Computed values

A silicon–lithium defect pair (SiAl–LiAl) in wurtzite AlN (space group P63mc) (charge state 0, C1 symmetry) was studied in RPBE at r²SCAN's lattice, where its minimum Si-N bond distance at the defect site equals 1.718 Å and its ⟨d(Li–N)⟩ over 3 N neighbors of the defect Li equals 1.977 Å.